Simulation summary

RPBE//r2SCAN+rVV10 gives the reaction O-Mo(NtBu)2(NMe2)* + H → O-Mo(NtBu)2* + HNMe2 (ligand's removal by a hydrogen atom; following O-H* + Mo(NtBu)2(NMe2)2 → O-Mo(NtBu)2(NMe2)* + HNMe2; the grafted Mo is bonded to one O of the surface) on alpha-cristobalite SiO2 (101) surface, single silanol coverage 4.9 /nm² (1.63 nm² simulation cell) (remark: not checked against measurements; the surface has already gained unpaired spins) an E_ads before reaction (negative = bound) of -0.42 eV.
ωB97M-V//r2SCAN+rVV10 with a CCSD(T) cluster correction gives the reaction Si-H* + AlMe3 → Si-AlMe2* + CH4 (ligand exchange on a hydrogen-ended surface) on H-terminated Si(100)-(2×1) with one H per dimer atom (1.18 nm² simulation cell) (remark: not checked against measurements) an E_ads before reaction (negative = bound) of -0.54 eV, a reaction energy from separated reactants to separated products of -0.73 eV, a reaction energy ΔE, separated reactants → adsorbed products (before desorption) of -0.94 eV and a desorption energy of the volatile product of 0.21 eV.